RPBE//rev-vdW-DF2 gives Al(CH3CH(CH2)CH3)2(MeCp) adsorbed on Al-terminated D023-ZrAl3(110) (remark: the same calculation in rev-vdW-DF2 missed its lab check) an adsorption energy E$_{ads}$ (negative = bound) of 0.52 eV and a formation energy referenced to solid Al and gas-phase CH$_4$ and H$_2$ of 14.15 eV.
ωB97M-V//r2SCAN+rVV10 predicts that N$_2$O on the GaN(0001) surface with 3/4 ML NH$_2$ and 1/4 ML NH$_3$ on the top Ga atoms (undissociated, 0.95 molecules/nm²) (remark: not checked against measurements; the slab has an unscreened polarization field) has an adsorption energy (negative if bound) of -0.22 eV.
RPBE-D3//r2SCAN+rVV10 gives EtOH adsorbed on α-quartz SiO2(10-10) with 7.6 vicinal silanols per nm² (undissociated, 0.76 molecules/nm²) (remark: the same calculation in r2SCAN+rVV10 missed its lab check) an adsorption energy (negative if bound) of -0.67 eV.
r2SCAN+rVV10//rev-vdW-DF2 gives AlH(N(CH3)2)2 adsorbed on Al/Cu-terminated θ-CuAl2(101) (remark: the same calculation in rev-vdW-DF2 missed its lab check) an adsorption energy E$_{ads}$ (negative = bound) of -2.70 eV and an E$_{form}$ using solid Al and CH$_4$, NH$_3$ and H$_2$ gases as references of 1.53 eV.
vdW-DF2 gives Me2Si(NMe2)2 on the clean Al(111) surface (undissociated, 0.91 molecules/nm²) (remark: the same calculation in r2SCAN+rVV10 missed its lab check) an adsorption energy (negative if bound) of -0.47 eV.
rev-vdW-DF2 gives AlCl3 on NiAl(110) (Al/Ni termination) precovered by N,N′-diisopropylacetamidinate at 1.2 per nm² (1.64 nm² cell, iPr-amd: N,N'-diisopropylacetamidinate) (remark: this method missed its lab check on clean surfaces) an adsorption energy E$_{ads}$ (negative = bound) of -1.60 eV.
optB88-vdW//rev-vdW-DF2 predicts that SiHCl3 adsorbed on Si-terminated NiSi2(111) precovered with 7.8 CO per nm² (1.15 nm² cell) (remark: the same calculation in rev-vdW-DF2 missed its lab check on clean surfaces; the surface itself rearranges; the layer rearranges into a lower form than its reference; the layer is metastable) has an adsorption energy E$_{ads}$ (negative = bound) of -0.59 eV and a change in adsorption energy relative to the clean surface (positive = weaker binding) of -0.08 eV.
RPBE//rev-vdW-DF2 gives Al(N(CH3)2)3 adsorbed on Al-terminated RuAl(100) precovered with 1.9 Me-amd per nm² (1.61 nm² cell, Me-amd: N,N'-dimethylacetamidinate) (remark: the same calculation in rev-vdW-DF2 missed its lab check on clean surfaces) an adsorption energy E$_{ads}$ (negative = bound) of 0.15 eV and a change in adsorption energy relative to the clean surface (positive = weaker binding) of 1.30 eV.
ωB97M-V//r2SCAN+rVV10 predicts that SiMe4 adsorbed on bare InP(110) (coverage 0.68 per nm², intact) (remark: the same calculation in r2SCAN+rVV10 missed its lab check) has an adsorption energy (negative if bound) of -0.63 eV.
rev-vdW-DF2 gives AlH3(N(CH3)3) adsorbed on Rh(111) precovered with 2.5 Me-amd per nm² (1.57 nm² cell, Me-amd: N,N'-dimethylacetamidinate) (remark: this method missed its lab check on clean surfaces; it may split as it lands) an adsorption energy E$_{ads}$ (negative = bound) of -3.18 eV.
RPBE-D3//r2SCAN+rVV10 gives EtSH adsorbed on bare α-Al2O3(1-102) (undissociated, 0.82 molecules/nm²) (remark: not checked against measurements; at best metastable, as a reacted form is lower in r2SCAN+rVV10) an adsorption energy (negative if bound) of -1.18 eV.
RPBE//rev-vdW-DF2 predicts that RuCl2(CO)3 adsorbed on Ru(0001) already carrying 12.6 Si adatoms per square nanometre (periodic surface cell of 1.59 square nanometres) (remark: the same calculation in rev-vdW-DF2 missed its lab check on clean surfaces; the surface itself rearranges; an adsorbed state may be short-lived; it may split as it lands; the layer has a lower arrangement that the search missed; the search may have missed a lower arrangement of the layer) has an adsorption energy E$_{ads}$ (negative = bound) of -1.55 eV.
rev-vdW-DF2 gives atomic F adsorbed on Al-terminated Al3Ta(110) precovered with 9.3 C per nm² (1.4 nm² cell) (remark: this method missed its lab check on clean surfaces; the surface itself rearranges; the layer rearranges into a lower form than its reference; the search may have missed a lower arrangement of the layer; may include a further rebuilding of the surface) an adsorption energy E$_{ads}$ (negative = bound) of -6.80 eV and a change in adsorption energy relative to the clean surface (positive = weaker binding) of -1.22 eV.
rev-vdW-DF2 predicts that adsorbed BH$_3$ on Ir(111) with preadsorbed Cl at 7.8 atoms/nm² (1.03 nm² of surface per periodic cell) (remark: this method missed its lab check on clean surfaces; the layer rearranges into a higher form than its reference, and a lower one may exist; the search may have missed a lower arrangement of the layer) has an adsorption energy E$_{ads}$ (negative = bound) of -1.84 eV and a change in adsorption energy relative to the clean surface (positive = weaker binding) of 0.95 eV.
rev-vdW-DF2//r2SCAN+rVV10 gives Sn(NMe2)4 adsorbed on hydroxylated monoclinic HfO2(001), with 7.6 bridging OH per nm² (undissociated, 0.95 molecules/nm²) (remark: not checked against measurements; at best metastable, as a reacted form is lower in r2SCAN+rVV10) an adsorption energy (negative if bound) of -1.67 eV.
r2SCAN+rVV10//rev-vdW-DF2 gives SiH$_3$Cl adsorbed on a Ni/Si-terminated NiSi(111) slab already carrying 1.9 dmap per nm² (1.54 nm² cell, dmap: 1-dimethylamino-2-propoxide) (remark: the same calculation in rev-vdW-DF2 missed its lab check on clean surfaces; the layer has a lower arrangement that the search missed) an adsorption energy E$_{ads}$ (negative = bound) of -0.84 eV.
HSE06-D3//r2SCAN+rVV10 gives aniline adsorbed on fluorinated anatase TiO2(001), with 4.7 terminal F per nm² (undissociated, 0.78 molecules/nm²) (remark: not checked against measurements; the real surface's reconstruction is left out) an adsorption energy (negative if bound) of -1.34 eV.
RPBE//rev-vdW-DF2 predicts that SiH$_3$CH$_3$ on the Si-terminated (10-12) surface of TaSi$_2$ precovered with 7.9 Br/nm² (1.53 nm² of surface per periodic cell) (remark: the same calculation in rev-vdW-DF2 missed its lab check on clean surfaces; the surface itself rearranges; an adsorbed state may be short-lived; the layer has a lower arrangement that the search missed; may include a further rebuilding of the surface) has an adsorption energy E$_{ads}$ (negative = bound) of 0.13 eV.
vdW-DF2 gives (benzene)(1,3-cyclohexadiene)ruthenium adsorbed on bare Mo(110) (undissociated, 0.89 molecules/nm²) (remark: the same calculation in r2SCAN+rVV10 missed its lab check; partly dissociated, with a bond stretched by over 18%) an adsorption energy (negative if bound) of -2.30 eV.
rev-vdW-DF2//r2SCAN+rVV10 gives HBr on β-Si$_3$N$_4$(0001) with 6.0 Si-H and 6.0 NH per nm² (undissociated, 0.67 molecules/nm²) (remark: not checked against measurements; at best metastable, as a reacted form is lower in r2SCAN+rVV10) an adsorption energy (negative if bound) of -0.33 eV.
HSE06-D3//r2SCAN+rVV10 predicts that SiH2Cl2 adsorbed on fluorinated rutile GeO2(110), with 5.6 terminal F and 5.6 bridging F per nm² (coverage 0.93 per nm², intact) (remark: not checked against measurements; depends on the slab's thickness; at best metastable, as a reacted form is lower in r2SCAN+rVV10) has an adsorption energy (negative if bound) of -0.42 eV.
r2SCAN+rVV10 gives SiH$_2$Cl$_2$ adsorption complex on hydroxylated m-ZrO$_2$(-111) (2.3 terminal OH/nm², 2.3 bridging OH/nm², 2.3 H$_2$O/nm²) (undissociated, 0.75 molecules/nm²) (remark: not checked against measurements; partly dissociated, with a bond stretched by over 18%; at best metastable, as a reacted form is lower in r2SCAN+rVV10; a bond of the surface opens) an adsorption energy (negative if bound) of -1.40 eV.
HSE06-D3//r2SCAN+rVV10 predicts that W(NtBu)2(NMe2)2 adsorbed on fluorinated bixbyite In2O3(111), with 3.4 bridging F per nm² (undissociated, 0.56 molecules/nm²) (remark: not checked against measurements; a bond of the surface opens) has an adsorption energy (negative if bound) of -2.26 eV.
r2SCAN+rVV10//rev-vdW-DF2 predicts that atomic I adsorbed on Si-terminated C54-TiSi2(111) precovered with 3.7 N(CH3)2 per nm² (1.36 nm² cell) (remark: the same calculation in rev-vdW-DF2 missed its lab check on clean surfaces) has an adsorption energy E$_{ads}$ (negative = bound) of -2.33 eV and a change in adsorption energy relative to the clean surface (positive = weaker binding) of 0.13 eV.
rev-vdW-DF2 predicts that the AlCl₃ adsorbate on the CoAl(110) slab with mixed Al–Co termination and a pre-existing adlayer of 6.6 CO units per nm² (A = 0.91 nm²) (remark: this method missed its lab check on clean surfaces; the layer rearranges into a higher form than its reference, and a lower one may exist) has an adsorption energy E$_{ads}$ (negative = bound) of -1.36 eV.
ωB97M-V//r2SCAN+rVV10 gives SiH$_2$I$_2$ on the bare In$_{0.5}$Ga$_{0.5}$As(110) surface (undissociated, 0.69 molecules/nm²) (remark: the same calculation in r2SCAN+rVV10 missed its lab check; the alloy is an ordered stand-in; at best metastable, as a reacted form is lower in r2SCAN+rVV10) an adsorption energy (negative if bound) of -0.98 eV.
rev-vdW-DF2 predicts that SiCl$_3$CH$_3$ on Co/Si-terminated CoSi$_2$(110) (remark: this method missed its lab check) has an adsorption energy E$_{ads}$ (negative = bound) of -0.48 eV and a formation energy with CH$_4$(g), SiH$_4$(g), HCl(g) and H$_2$(g) as reference species of -2.86 eV.
RPBE//rev-vdW-DF2 predicts that CO adsorbed on Si-terminated MnP-type RhSi(011) (axes b < a < c) precovered with 2.5 Cl per nm² (1.58 nm² cell) (remark: the same calculation in rev-vdW-DF2 missed its lab check on clean surfaces) has an adsorption energy E$_{ads}$ (negative = bound) of -0.84 eV and a change in adsorption energy relative to the clean surface (positive = weaker binding) of -0.03 eV.
rev-vdW-DF2 gives adsorbed Si$_2$H$_6$ on CoSi(100) (mixed Co/Si termination, CH$_2$CHCH$_2$ precoverage 3.4 nm⁻²) (1.17 nm² of surface per periodic cell) (remark: this method missed its lab check on clean surfaces; the layer rearranges into a higher form than its reference, and a lower one may exist; an adsorbed state may be short-lived; it may split as it lands) an adsorption energy E$_{ads}$ (negative = bound) of -1.68 eV and a change in adsorption energy relative to the clean surface (positive = weaker binding) of 0.58 eV.
ωB97M-V//r2SCAN+rVV10 gives WF$_6$ on GaAs(100)-(2×2) whose top layer is As dimers, each capped by one H (undissociated, 0.78 molecules/nm²) (remark: not checked against measurements) an adsorption energy (negative if bound) of -0.38 eV.
r2SCAN+rVV10//rev-vdW-DF2 predicts that HCN adsorbed on Si-terminated NbSi2(10-12) precovered with 3.9 Cl per nm² (1.53 nm² cell) (remark: the same calculation in rev-vdW-DF2 missed its lab check on clean surfaces) has an adsorption energy E$_{ads}$ (negative = bound) of -2.24 eV and a change in adsorption energy relative to the clean surface (positive = weaker binding) of 0.06 eV.
RPBE//rev-vdW-DF2 gives AlH3(N(CH3)3) adsorbed on Al/Rh-terminated RhAl(110) precovered with 5.9 Cl per nm² (1.01 nm² cell) (remark: the same calculation in rev-vdW-DF2 missed its lab check on clean surfaces; the layer rearranges into a higher form than its reference, and a lower one may exist) an adsorption energy E$_{ads}$ (negative = bound) of -1.59 eV.